Relaxed structures from a DFT study of interstitial H in amorphous In-Si-Zn oxide (In:Si:Zn = 3:1:2)

They can include metastable forms and reference structures, such as a clean host or a free molecule. Learned potentials proposed many of the starting structures, and made any amorphous part.

A periodic cell (HIn30O85Si10Zn20, charge +1), relaxed in r2SCAN:
146
Lattice="12.2316 0 0 0 12.2316 0 0 0 12.2316" pbc="T T T"
O 5.574 3.366 0.209
Zn 7.227 9.945 0.182
Zn 10.982 1.432 0.252
O 10.612 3.408 0.305
Zn 3.845 4.477 0.342
Si 11.651 4.598 0.426
Zn 8.626 6.795 0.361
O 3.856 8.924 0.423
O 11.473 11.663 0.352
Zn 8.036 0.669 0.535
O 7.98 4.946 0.465
O 4.893 6.244 0.598
O 2.933 2.68 0.71
O 1.153 7.354 0.742
O 10.82 9.128 0.707
O 0.704 1.536 0.992
In 4.845 1.539 1.09
O 10.955 5.919 1.053
O 0.804 4.201 1.173
O 6.423 0.214 1.413
Zn 0.708 10.96 1.453
O 9.508 1.324 1.584
Si 1.548 2.818 1.585
O 3.661 11.783 1.666
Zn 9.164 3.294 1.766
In 6.358 4.773 1.769
O 6.253 9.527 1.901
O 8.988 7.45 2.328
Si 1.1 7.868 2.276
O 1.653 9.421 2.337
In 4.079 9.757 2.391
O 4.17 4.586 2.456
In 4.223 6.639 2.572
O 8.864 10.71 2.663
O 7.491 3.402 2.802
In 10.263 9.191 2.885
O 11.893 7.705 3.049
Zn 7.218 8.078 2.978
O 11.61 10.888 3.012
O 2.102 6.872 3.082
In 6.894 11.166 3.143
O 1.844 2.845 3.154
In 9.993 0.11 3.278
O 4.703 1.897 3.297
O 10.351 4.034 3.304
In 10.335 6.119 3.263
O 6.342 6.305 3.301
In 3.564 0.246 3.807
O 4.245 8.238 3.82
O 11.155 1.636 4.045
O 4.962 10.969 4.076
O 1.617 0.13 4.2
O 7.878 0.571 4.208
In 3.514 3.719 4.214
In 6.61 2.289 4.252
Zn 0.804 10.592 4.258
Zn 0.837 1.867 4.554
Si 10.648 3.08 4.62
O 7.066 9.216 4.592
O 9.927 8.92 4.927
Zn 6.407 5.621 5.092
In 2.058 7.569 5.071
O 2.415 9.611 5.05
O 5.393 3.894 5.196
O 9.886 6.028 5.315
O 3.223 5.697 5.357
In 5.192 9.221 5.431
O 9.301 2.849 5.545
O 11.975 3.541 5.461
O 2.446 2.627 5.714
Zn 8.489 9.942 5.718
O 10.019 11.709 5.724
O 3.774 0.322 6.095
O 0.239 10.594 6.159
In 8.457 0.784 6.302
O 5.394 7.016 6.286
O 0.485 7.23 6.324
O 6.51 1.717 6.362
Zn 9.1 4.633 6.415
In 10.651 7.66 6.386
Si 3.992 6.219 6.688
Si 2.93 1.547 6.791
In 2.362 10.724 6.771
Si 11.04 10.969 6.763
O 7.269 11.107 6.776
Zn 5.579 12.156 6.77
O 7.222 4.995 6.872
O 4.442 10.093 7.182
O 1.616 0.631 7.288
In 5.669 3.444 7.312
Zn 0.061 4.12 7.257
O 3.019 7.363 7.337
O 10.296 9.695 7.432
O 4.389 5.141 7.833
O 10.461 4.401 7.9
O 3.752 2.237 7.98
O 11.385 12.022 8.009
In 6.718 6.634 8.187
O 8.674 7.257 8.162
O 8.836 1.258 8.315
Si 0.374 0.783 8.383
O 12.181 2.338 8.371
In 1.054 7.443 8.376
O 11.196 7.378 8.509
O 1.94 9.634 8.528
Zn 3.921 8.708 8.578
O 5.67 0.117 8.767
O 1.126 5.157 8.769
O 5.892 8.402 8.891
In 6.42 10.401 8.898
Zn 7.095 1.373 9.249
In 10.059 2.734 9.224
In 9.87 5.863 9.285
In 9.658 8.816 9.295
O 5.971 2.968 9.367
O 8.392 10.423 9.425
Zn 4.532 1.517 9.615
H 0.696 2.658 9.63
O 1.074 0.213 9.731
Zn 4.134 5.661 9.731
O 8.802 4.213 9.948
O 6.067 5.828 10.089
In 9.327 12.117 10.052
O 3.687 7.555 10.19
In 0.837 10.318 10.181
Si 1.327 4.622 10.297
O 1.279 2.963 10.404
O 10.788 1.272 10.504
O 0.856 8.172 10.468
O 10.937 10.198 10.517
O 9.824 7.231 10.891
O 7.936 1.286 10.964
In 7.004 4.066 10.961
O 2.745 5.032 10.953
O 5.736 10.221 11.004
O 12.212 5.147 11.142
O 3.943 0.795 11.282
In 5.513 7.784 11.316
In 1.854 1.035 11.533
Zn 2.49 7.902 11.669
In 11.625 7.461 11.852
O 7.419 8.099 11.912
In 4.037 10.943 11.898
O 1.869 11.062 11.861
Si 10.489 10.485 12.12
O 8.942 10.989 12.065

A periodic cell (HIn30O85Si10Zn20, charge +1), relaxed in HSE06:
146
Lattice="12.2316 0 0 0 12.2316 0 0 0 12.2316" pbc="T T T"
Zn 7.228 9.948 0.125
O 5.58 3.378 0.207
Zn 10.991 1.431 0.254
Zn 3.847 4.482 0.34
O 11.493 11.653 0.339
O 10.605 3.41 0.377
O 7.89 5.037 0.419
Zn 8.598 6.845 0.362
O 3.873 8.964 0.375
Zn 8.067 0.651 0.547
Si 11.654 4.592 0.461
O 4.838 6.263 0.599
O 2.953 2.682 0.708
O 10.837 9.128 0.724
O 1.159 7.375 0.765
O 0.727 1.537 0.958
In 4.861 1.548 1.074
O 10.982 5.918 1.09
O 0.818 4.19 1.181
O 6.454 0.281 1.46
Zn 0.697 10.955 1.456
O 9.544 1.28 1.617
Si 1.568 2.808 1.569
O 3.72 11.791 1.616
In 6.363 4.77 1.775
Zn 9.217 3.219 1.879
O 6.323 9.568 1.876
O 8.995 7.463 2.344
Si 1.098 7.888 2.296
In 4.19 9.784 2.306
O 1.631 9.44 2.35
O 4.182 4.587 2.47
In 4.207 6.626 2.58
O 8.876 10.713 2.748
O 7.501 3.409 2.808
In 10.266 9.193 2.913
Zn 7.209 8.088 3.009
O 11.603 10.882 3.027
O 1.856 2.825 3.136
O 2.101 6.898 3.108
O 11.897 7.709 3.079
In 6.913 11.199 3.139
In 10.02 0.099 3.328
O 4.712 1.9 3.29
In 10.328 6.126 3.28
O 6.339 6.299 3.289
O 10.368 4.042 3.353
O 4.315 8.281 3.701
In 3.59 0.243 3.772
O 4.977 10.98 4.037
O 1.65 0.089 4.125
O 11.167 1.642 4.088
O 7.882 0.591 4.229
In 6.608 2.291 4.248
In 3.52 3.695 4.204
Zn 0.856 10.545 4.222
Zn 0.858 1.824 4.519
O 7.017 9.211 4.62
Si 10.674 3.089 4.667
O 9.908 8.911 4.95
Zn 6.369 5.631 5.09
In 1.968 7.497 5.106
O 2.429 9.504 5.093
O 5.386 3.889 5.191
O 9.873 6.037 5.323
O 3.19 5.687 5.356
In 5.113 9.228 5.386
O 11.993 3.565 5.488
O 9.328 2.854 5.58
O 2.45 2.588 5.677
Zn 8.458 9.952 5.695
O 10.008 11.696 5.738
O 3.783 0.308 6.061
O 0.25 10.614 6.114
In 8.455 0.785 6.317
O 5.341 7.013 6.275
O 6.522 1.74 6.359
Zn 9.088 4.641 6.429
O 0.433 7.194 6.369
In 10.618 7.656 6.411
Si 3.958 6.204 6.688
Si 11.056 10.959 6.749
Si 2.945 1.524 6.761
In 2.341 10.686 6.765
O 7.279 11.131 6.79
Zn 5.583 12.171 6.772
O 7.202 5.022 6.875
O 4.399 10.09 7.146
O 1.637 0.616 7.281
In 5.673 3.454 7.304
Zn 0.041 4.129 7.287
O 2.978 7.322 7.362
O 10.362 9.679 7.451
O 4.361 5.117 7.815
O 3.768 2.226 7.937
O 10.438 4.401 7.938
O 11.404 12.023 7.981
In 6.702 6.671 8.166
O 8.661 7.253 8.198
O 8.843 1.255 8.322
Si 0.387 0.78 8.364
O 12.189 2.329 8.371
In 1.02 7.437 8.407
O 11.169 7.355 8.532
Zn 3.918 8.699 8.544
O 1.894 9.615 8.518
O 5.684 0.118 8.761
O 1.101 5.166 8.799
O 5.885 8.441 8.832
In 6.453 10.416 8.898
In 10.047 2.729 9.227
Zn 7.104 1.389 9.262
In 9.837 5.858 9.32
In 9.679 8.807 9.304
O 5.98 2.981 9.359
O 8.422 10.411 9.424
Zn 4.539 1.523 9.583
H 0.704 2.655 9.618
O 1.066 0.207 9.717
Zn 4.093 5.679 9.697
O 8.796 4.196 9.981
O 6.031 5.857 10.047
In 9.337 12.106 10.055
O 3.688 7.572 10.183
In 0.831 10.314 10.175
Si 1.311 4.616 10.315
O 1.277 2.958 10.395
O 10.769 1.281 10.511
O 0.842 8.168 10.487
O 10.949 10.185 10.527
In 6.967 4.139 10.944
O 2.734 5.029 10.948
O 9.839 7.234 10.914
O 7.932 1.193 10.964
O 5.739 10.267 10.974
O 12.201 5.122 11.171
O 3.931 0.817 11.254
In 5.483 7.769 11.323
In 1.855 1.03 11.505
Zn 2.488 7.914 11.672
O 7.386 8.109 11.846
In 4.034 10.97 11.838
O 1.884 11.066 11.822
In 11.629 7.454 11.884
Si 10.506 10.474 12.126
O 8.965 10.97 12.083

A periodic cell (HIn30O85Si10Zn20, charge +1), relaxed in r2SCAN:
146
Lattice="12.2316 0 0 0 12.2316 0 0 0 12.2316" pbc="T T T"
Zn 7.256 9.988 0.022
Si 10.511 10.549 0.025
O 5.558 3.483 0.192
O 8.963 10.991 0.222
Zn 11.064 1.437 0.269
Zn 3.807 4.524 0.301
O 3.862 9.062 0.252
O 10.556 3.399 0.421
O 7.886 5.121 0.368
Zn 8.553 6.916 0.39
O 11.574 11.677 0.432
Zn 8.233 0.619 0.542
Si 11.589 4.608 0.495
O 4.745 6.334 0.561
O 2.911 2.726 0.713
O 10.801 9.15 0.808
O 1.169 7.441 0.878
In 4.95 1.619 1.014
O 0.751 1.486 1.095
O 0.743 4.205 1.236
O 10.921 5.931 1.172
O 6.557 0.337 1.371
Si 1.538 2.844 1.604
O 3.821 11.785 1.558
O 9.646 1.216 1.732
In 6.359 4.817 1.725
Zn 9.241 3.153 1.933
O 6.495 9.607 1.875
Zn 0.661 11.665 1.889
In 4.348 9.796 2.155
O 4.131 4.588 2.426
O 8.968 7.546 2.436
Si 1.071 7.974 2.406
O 1.548 9.525 2.496
In 4.118 6.615 2.57
O 7.512 3.423 2.736
In 10.265 9.22 2.888
In 6.951 11.363 3.017
Zn 7.126 8.088 3.087
O 4.757 1.901 3.233
O 1.859 2.874 3.158
O 2.04 6.94 3.225
O 11.842 7.764 3.199
O 11.492 10.919 3.187
In 10.295 6.105 3.262
O 6.296 6.279 3.259
O 10.363 4.033 3.373
In 10.008 0.144 3.546
O 4.403 8.323 3.548
O 8.782 10.515 3.56
In 3.679 0.178 3.653
O 1.64 12.206 3.67
O 5.124 10.929 4.003
O 7.944 0.698 4.181
O 11.3 1.703 4.161
In 6.625 2.375 4.235
In 3.53 3.71 4.197
Zn 0.963 10.397 4.22
Zn 0.953 1.702 4.439
Si 10.778 3.158 4.713
O 6.941 8.648 4.96
Zn 6.378 5.73 5.094
O 5.408 3.933 5.168
In 1.843 7.379 5.249
O 2.576 9.355 5.24
O 9.644 6.12 5.266
O 3.103 5.584 5.417
In 4.974 9.167 5.391
O 12.015 3.848 5.468
Zn 8.218 9.929 5.491
O 2.435 2.472 5.561
O 9.427 2.855 5.625
O 10.16 9.218 5.618
O 3.887 0.234 5.841
O 10.188 11.866 5.796
O 0.258 10.489 6.073
In 8.511 0.818 6.314
O 6.606 1.753 6.313
O 5.242 6.928 6.338
Zn 9.079 4.61 6.441
Si 10.897 10.518 6.38
O 0.326 7.008 6.514
Si 3.077 1.434 6.592
In 10.489 7.375 6.633
O 7.347 11.16 6.735
Zn 5.643 12.192 6.739
Si 3.886 6.091 6.753
O 7.22 5.042 6.858
In 2.312 10.609 6.871
O 1.763 0.53 7.13
O 4.427 10.107 7.236
In 5.746 3.446 7.299
Zn 0.136 4.199 7.288
O 2.909 7.231 7.411
O 4.014 2.155 7.654
O 10.492 4.553 7.887
O 4.298 5 7.866
O 10.535 10.282 7.944
O 12.198 2.282 8.122
In 6.692 6.662 8.156
O 8.696 7.257 8.205
O 8.982 1.225 8.33
Si 0.943 1.055 8.523
In 1.024 7.371 8.552
Zn 3.91 8.645 8.568
O 1.925 9.501 8.574
O 5.799 0.154 8.741
O 11.145 7.508 8.67
O 0.999 5.122 8.889
O 5.897 8.423 8.905
In 6.483 10.423 8.893
In 10.319 2.752 9.142
O 0.064 12.036 9.054
Zn 7.247 1.32 9.346
O 6.073 2.915 9.325
In 10.073 11.857 9.335
O 2.264 1.255 9.42
In 9.898 5.849 9.448
Zn 4.479 1.501 9.48
In 9.55 8.816 9.472
O 8.413 10.526 9.632
Zn 4.064 5.565 9.747
O 8.935 4.12 9.978
O 6.033 5.803 10.027
In 0.784 10.339 10.14
O 3.626 7.476 10.172
Si 1.151 4.494 10.412
O 10.379 1.269 10.636
O 0.83 8.218 10.585
O 10.885 10.197 10.669
O 0.758 2.986 10.763
In 7.049 4.045 10.926
O 2.66 4.884 10.923
O 5.767 10.327 10.948
H 8.851 1.784 11
O 9.821 7.259 11.006
O 7.872 1.758 11.199
In 5.476 7.753 11.242
O 4.187 0.96 11.335
O 12.115 5.293 11.256
In 2 1.337 11.456
O 1.958 11.393 11.457
Zn 2.484 7.923 11.708
O 7.398 8.149 11.742
In 4.017 11.088 11.692
In 11.638 7.483 11.976

A periodic cell (HIn30O85Si10Zn20, charge +1), relaxed in HSE06:
146
Lattice="12.2316 0 0 0 12.2316 0 0 0 12.2316" pbc="T T T"
Zn 7.257 9.978 0.01
Si 10.517 10.542 0.014
O 5.561 3.482 0.207
O 3.883 9.074 0.237
O 8.972 10.984 0.203
Zn 11.075 1.433 0.282
Zn 3.803 4.521 0.311
O 10.559 3.399 0.445
O 7.826 5.146 0.355
Zn 8.549 6.916 0.375
O 11.58 11.66 0.435
Zn 8.241 0.606 0.536
Si 11.594 4.603 0.508
O 4.698 6.34 0.574
O 2.916 2.727 0.714
O 10.793 9.142 0.794
O 1.158 7.451 0.874
In 4.962 1.615 1.009
O 0.767 1.481 1.072
O 0.745 4.198 1.249
O 10.926 5.926 1.177
O 6.574 0.361 1.397
Si 1.541 2.834 1.595
O 3.855 11.765 1.55
O 9.649 1.2 1.744
In 6.353 4.803 1.745
O 6.538 9.616 1.883
Zn 0.674 11.566 1.876
Zn 9.257 3.128 1.98
In 4.425 9.796 2.121
O 8.979 7.542 2.449
Si 1.047 7.989 2.396
O 4.135 4.598 2.452
O 1.482 9.547 2.462
In 4.107 6.618 2.581
O 7.512 3.43 2.759
In 10.255 9.228 2.863
In 6.97 11.375 3.022
O 1.866 2.859 3.147
Zn 7.143 8.081 3.108
O 4.76 1.887 3.223
O 2.031 6.977 3.219
O 11.824 7.767 3.192
O 11.471 10.915 3.198
In 10.305 6.109 3.268
O 6.282 6.28 3.256
O 10.366 4.043 3.397
O 4.389 8.343 3.525
In 10.012 0.145 3.562
In 3.689 0.164 3.635
O 8.787 10.518 3.564
O 1.658 12.187 3.652
O 5.14 10.933 3.982
O 7.947 0.702 4.191
O 11.296 1.709 4.179
In 6.615 2.364 4.234
In 3.526 3.692 4.195
Zn 0.95 10.398 4.227
Zn 0.958 1.671 4.408
Si 10.784 3.164 4.732
O 6.921 8.668 4.965
Zn 6.343 5.718 5.096
O 5.396 3.916 5.166
In 1.841 7.37 5.242
O 2.527 9.346 5.225
O 9.667 6.126 5.274
O 3.105 5.595 5.402
In 4.96 9.188 5.364
O 12.008 3.862 5.486
Zn 8.211 9.936 5.501
O 2.43 2.457 5.554
O 9.435 2.862 5.639
O 10.147 9.227 5.658
O 3.909 0.252 5.812
O 10.172 11.869 5.805
O 0.243 10.517 6.079
In 8.51 0.825 6.322
O 6.622 1.772 6.314
O 5.233 6.923 6.345
Zn 9.075 4.618 6.444
Si 10.889 10.531 6.392
O 0.332 7.052 6.513
Si 3.087 1.425 6.578
In 10.506 7.383 6.622
Si 3.878 6.087 6.747
O 7.348 11.177 6.742
Zn 5.648 12.207 6.746
O 7.208 5.05 6.867
In 2.283 10.578 6.868
O 1.79 0.514 7.142
O 4.38 10.096 7.188
In 5.744 3.45 7.297
Zn 0.124 4.164 7.317
O 2.901 7.215 7.415
O 4.025 2.145 7.636
O 4.278 4.984 7.847
O 10.479 4.533 7.917
O 10.551 10.303 7.959
O 12.198 2.265 8.138
In 6.686 6.684 8.15
O 8.687 7.255 8.221
O 8.99 1.219 8.337
Si 0.959 1.051 8.526
In 1.013 7.371 8.549
Zn 3.92 8.641 8.546
O 1.907 9.484 8.569
O 5.804 0.149 8.743
O 11.135 7.495 8.653
O 0.992 5.132 8.906
O 5.902 8.454 8.878
In 6.509 10.436 8.923
O 0.088 12.035 9.066
In 10.304 2.749 9.156
Zn 7.248 1.332 9.345
O 6.073 2.922 9.321
In 10.088 11.861 9.345
O 2.273 1.277 9.421
In 9.866 5.851 9.44
Zn 4.478 1.498 9.474
In 9.58 8.816 9.452
O 8.443 10.511 9.62
Zn 4.041 5.571 9.718
O 8.927 4.123 9.995
O 6.019 5.809 10.005
In 0.796 10.334 10.137
O 3.643 7.486 10.17
Si 1.153 4.499 10.423
O 10.384 1.268 10.636
O 0.826 8.213 10.581
O 10.903 10.196 10.664
O 0.772 2.992 10.771
In 7.033 4.057 10.922
O 2.662 4.888 10.92
H 8.844 1.791 11.003
O 9.828 7.261 10.993
O 5.788 10.392 10.954
O 7.874 1.753 11.2
O 4.184 0.967 11.344
O 12.121 5.288 11.275
In 5.464 7.702 11.254
O 1.979 11.393 11.427
In 2.008 1.341 11.453
Zn 2.49 7.928 11.71
O 7.361 8.136 11.747
In 4.025 11.097 11.688
In 11.64 7.47 11.969

A periodic cell (HIn30O85Si10Zn20, charge +1), relaxed in r2SCAN:
146
Lattice="12.2316 0 0 0 12.2316 0 0 0 12.2316" pbc="T T T"
Zn 7.203 9.979 0.092
O 8.941 10.907 0.057
Zn 11.028 1.433 0.239
O 5.559 3.418 0.186
Zn 3.787 4.493 0.333
O 11.47 11.672 0.325
Zn 8.175 0.653 0.423
O 10.579 3.386 0.432
O 7.884 5.105 0.39
Zn 8.568 6.91 0.43
O 3.891 8.996 0.392
Si 11.643 4.565 0.515
O 4.813 6.271 0.58
O 2.944 2.674 0.759
O 10.875 9.129 0.751
O 1.188 7.396 0.858
O 0.739 1.459 1.055
In 4.855 1.596 1.068
O 10.985 5.903 1.163
O 6.521 0.38 1.33
O 0.788 4.143 1.264
Zn 0.741 11.09 1.411
O 9.57 1.226 1.643
Si 1.558 2.76 1.633
In 6.341 4.801 1.736
O 3.799 11.809 1.67
Zn 9.223 3.175 1.913
O 6.489 9.675 1.942
In 4.36 9.833 2.281
O 8.986 7.544 2.424
Si 1.089 7.935 2.378
O 1.568 9.511 2.44
O 4.107 4.589 2.461
In 4.153 6.628 2.566
O 7.514 3.447 2.763
In 10.286 9.223 2.881
O 11.566 10.947 2.99
In 6.936 11.475 3.022
O 11.874 7.741 3.149
Zn 7.126 8.093 3.095
O 1.876 2.758 3.198
O 2.096 6.983 3.23
O 4.774 1.911 3.303
In 10.31 6.116 3.288
O 6.321 6.265 3.274
In 10.058 0.155 3.4
O 10.369 4.037 3.37
O 8.802 10.62 3.409
O 4.507 8.305 3.581
In 3.681 0.237 3.827
Zn 0.936 10.513 4.104
O 5.151 10.995 4.105
O 1.734 0.012 4.228
O 7.981 0.769 4.17
O 11.252 1.679 4.183
In 3.49 3.724 4.241
In 6.636 2.435 4.29
Zn 0.916 1.756 4.591
Si 10.739 3.149 4.716
O 6.993 8.638 4.977
Zn 6.369 5.737 5.113
O 10.201 9.127 5.127
O 5.359 3.961 5.213
O 2.719 9.36 5.235
O 9.696 6.108 5.307
In 1.841 7.463 5.256
O 3.073 5.636 5.435
In 5.026 9.157 5.448
Zn 8.247 9.989 5.363
O 12.014 3.76 5.489
O 9.38 2.877 5.613
O 2.453 2.561 5.717
O 10.208 11.702 5.843
O 0.283 10.317 5.939
O 3.839 0.302 6.072
Si 10.91 10.247 6.146
In 8.513 0.796 6.269
O 6.565 1.788 6.355
O 5.234 6.952 6.35
Zn 9.063 4.626 6.474
O 0.319 7.071 6.508
O 7.347 11.201 6.6
In 10.475 7.441 6.666
Zn 5.647 12.175 6.721
Si 2.978 1.497 6.793
Si 3.864 6.132 6.765
In 2.33 10.672 6.79
O 7.186 5.036 6.878
O 1.662 0.575 7.281
In 5.659 3.461 7.328
Zn 0.105 4.215 7.318
O 4.464 10.118 7.284
H 10.988 12.184 7.295
O 2.911 7.278 7.447
O 10.513 9.514 7.534
O 10.446 4.505 7.926
O 4.271 5.036 7.879
O 3.805 2.189 7.973
In 6.7 6.693 8.139
O 11.463 12.047 8.149
O 8.967 1.27 8.25
O 12.156 2.36 8.158
O 8.713 7.194 8.213
Si 0.455 0.884 8.418
In 1.017 7.39 8.546
O 1.87 9.608 8.544
Zn 3.895 8.699 8.58
O 5.789 0.159 8.705
O 11.184 7.285 8.775
O 1.095 5.143 8.864
O 5.901 8.421 8.93
In 6.41 10.428 8.93
Zn 7.227 1.426 9.196
In 10.218 2.742 9.171
O 6.038 2.962 9.371
In 9.654 8.778 9.385
O 8.415 10.407 9.399
In 9.848 5.797 9.493
Zn 4.624 1.492 9.605
O 1.164 0.225 9.715
Zn 4.045 5.649 9.741
In 9.529 12.074 9.862
O 8.838 4.089 10.019
O 6.01 5.853 10.022
O 3.64 7.571 10.193
In 0.811 10.373 10.19
Si 1.282 4.495 10.368
O 10.872 1.291 10.504
O 1.217 2.921 10.526
O 10.889 10.221 10.546
O 0.851 8.239 10.589
O 8.057 1.035 10.844
In 6.971 4.161 10.933
O 2.689 5.061 10.996
O 9.795 7.247 11.04
O 5.718 10.315 10.99
O 12.171 5.131 11.235
O 3.966 0.849 11.274
In 5.479 7.755 11.272
In 1.855 1.19 11.459
Zn 2.497 7.925 11.729
In 3.981 11.008 11.829
In 11.657 7.412 11.927
O 7.359 8.137 11.861
O 1.855 11.135 11.877
Si 10.488 10.475 12.163

A periodic cell (HIn30O85Si10Zn20, charge +1), relaxed in HSE06:
146
Lattice="12.2316 0 0 0 12.2316 0 0 0 12.2316" pbc="T T T"
Zn 7.214 9.967 0.085
O 8.957 10.896 0.06
Zn 11.033 1.435 0.246
O 5.567 3.422 0.19
Zn 3.791 4.496 0.336
O 11.482 11.664 0.33
Zn 8.186 0.636 0.425
O 7.83 5.138 0.376
Zn 8.57 6.917 0.42
O 3.906 9.009 0.379
O 10.582 3.388 0.46
Si 11.644 4.565 0.512
O 4.783 6.278 0.6
O 2.964 2.678 0.764
O 10.879 9.127 0.757
O 1.184 7.392 0.86
O 0.756 1.479 1.025
In 4.867 1.599 1.064
O 0.801 4.152 1.237
O 10.99 5.902 1.16
O 6.541 0.417 1.363
Zn 0.742 11.089 1.43
Si 1.569 2.775 1.613
O 3.858 11.791 1.649
O 9.58 1.212 1.658
In 6.339 4.796 1.75
O 6.526 9.678 1.948
Zn 9.239 3.149 1.965
In 4.425 9.825 2.25
O 9.007 7.545 2.438
Si 1.079 7.929 2.377
O 1.534 9.501 2.433
O 4.126 4.594 2.485
In 4.151 6.624 2.585
O 7.508 3.454 2.781
In 10.291 9.23 2.891
O 11.55 10.946 3.012
In 6.953 11.483 3.022
O 11.867 7.728 3.149
Zn 7.153 8.086 3.117
O 1.862 2.799 3.179
O 2.089 6.982 3.228
O 4.768 1.899 3.3
In 10.324 6.121 3.298
O 6.311 6.27 3.274
In 10.06 0.155 3.42
O 10.368 4.049 3.394
O 8.805 10.628 3.419
O 4.479 8.319 3.571
In 3.702 0.213 3.807
O 1.741 0.013 4.064
Zn 0.949 10.502 4.115
O 5.169 10.99 4.084
O 7.979 0.775 4.178
O 11.245 1.688 4.205
In 3.489 3.707 4.236
In 6.621 2.424 4.285
Zn 0.924 1.723 4.522
Si 10.741 3.16 4.739
O 6.977 8.657 4.982
Zn 6.338 5.729 5.116
O 10.212 9.143 5.133
O 5.349 3.947 5.212
In 1.847 7.446 5.247
O 2.673 9.354 5.231
O 9.719 6.128 5.318
O 3.074 5.638 5.434
In 5.013 9.166 5.428
Zn 8.243 9.998 5.374
O 11.998 3.792 5.507
O 9.381 2.888 5.627
O 2.443 2.523 5.684
O 0.278 10.376 5.95
O 10.188 11.708 5.859
O 3.819 0.275 6.044
Si 10.911 10.266 6.151
In 8.495 0.803 6.277
O 6.555 1.792 6.348
O 5.223 6.95 6.358
Zn 9.063 4.644 6.476
O 0.333 7.129 6.51
O 7.346 11.219 6.6
In 10.496 7.459 6.659
Zn 5.632 12.166 6.732
Si 2.97 1.471 6.768
Si 3.859 6.126 6.768
In 2.317 10.63 6.814
O 7.175 5.047 6.885
O 4.426 10.104 7.246
O 1.66 0.558 7.281
In 5.661 3.462 7.322
Zn 0.09 4.191 7.345
H 10.974 12.191 7.295
O 2.91 7.26 7.465
O 10.522 9.511 7.528
O 3.81 2.165 7.933
O 4.261 5.018 7.867
O 10.43 4.492 7.955
In 6.703 6.712 8.138
O 11.45 12.05 8.144
O 12.146 2.346 8.171
O 8.711 7.195 8.231
O 8.958 1.273 8.253
Si 0.449 0.874 8.413
In 1.01 7.391 8.549
Zn 3.918 8.686 8.569
O 1.858 9.595 8.562
O 5.787 0.138 8.71
O 11.179 7.275 8.759
O 1.093 5.15 8.873
O 5.912 8.449 8.903
In 6.442 10.436 8.981
Zn 7.221 1.424 9.208
In 10.195 2.739 9.18
O 6.036 2.962 9.363
In 9.68 8.774 9.379
O 8.446 10.398 9.396
In 9.835 5.801 9.491
Zn 4.616 1.489 9.584
O 1.145 0.216 9.714
Zn 4.026 5.658 9.719
In 9.534 12.073 9.859
O 8.832 4.098 10.04
O 5.998 5.862 10.005
O 3.662 7.58 10.203
In 0.818 10.365 10.205
Si 1.283 4.496 10.37
O 10.846 1.299 10.51
O 1.245 2.923 10.515
O 0.845 8.229 10.593
O 10.905 10.217 10.553
O 8.048 0.982 10.84
In 6.954 4.185 10.924
O 2.688 5.064 10.992
O 9.812 7.251 11.032
O 5.729 10.354 11.005
O 12.164 5.115 11.228
O 3.957 0.855 11.263
In 5.468 7.721 11.299
In 1.859 1.19 11.442
Zn 2.5 7.925 11.734
In 3.984 11.019 11.826
In 11.658 7.413 11.937
O 7.339 8.128 11.851
O 1.869 11.137 11.864
Si 10.501 10.472 12.167
